Computed values

1. system of one NO molecule and an unsupported graphene layer with a benzene-like C6 unit cut out and each of the 6 rim atoms functionalized with one H, at the maximum of the minimum-energy path through the sheet: r²SCAN+rVV10 r_NO of the molecule 1.185 Å, aperture expansion (mean in-plane nearest-neighbor displacement away from the guest) 0.07 Å, maximum atomic displacement Δr_max within the membrane 1.02 Å, E_def(sheet) 0.40 eV, net spin magnetisation 1.01 μB